According to mBJ, OsBeGe (#107) has a theoretical min. direct gap of 1.437 eV.

At the HSE level, AlGa2NAs2 (#8) (remark: doubtful: it includes the strain energy of another functional's geometry) shows a ΔEf of -0.42 eV per atom.

According to GGA-PBEsol, Zn2Zr7HfMg2 (#107) has a theoretical density of 6.570 g cm⁻³, a mean nearest-neighbour (NN) spacing of 2.987 Å, a length of lattice vector a of 4.453 Å, a lattice parameter c of 25.39 Å, a mean nearest-neighbour (NN) distance of zirconium for a coordination number of 12 of 3.118 Å and a mean nearest-neighbour (NN) distance of hafnium for a coordination number of 12 of 3.033 Å.

At the HSEsol level, CdZnBe2Te4 (#7) (remark: doubtful) shows a me* of 0.36 m_0.

At the DFT-LDA level, Ca4Pt2FeNiN2 (I4/mmm) shows a DOS near EF (about ±0.2 eV) of 0.494 states/eV per atom, a spin polarization P close to the Fermi level of -31.25 % and a maximum spin magnetic moment on a single atom of 1.611 μ_B.

According to DFT-LDA, InSiTe3 (#162) (biaxial ε∥ = +2.4%, (0001) plane) (remark: doubtful: the gap is so narrow that the bands may be crossed or inverted) has a theoretical band-gap energy of 0.10 eV.

According to HSE, Zn3MgS2Se2 (#160) (ε_[0001] = +1%, uniaxial) has a theoretical min. direct gap of 2.586 eV.

According to r²SCAN, Nb4C2SiSn (#187) (in the Hf4C2SiSn lattice) has a mean nearest-neighbour (NN) spacing of 2.425 Å and an average distance from the Nb site to its 3 nearest neighbors of 2.246 Å.